First-principles data

[r2SCAN+rVV10] orthorhombic BeMgF4 [Cmcm]: magnetic moment per atom = 0.00 μB/atom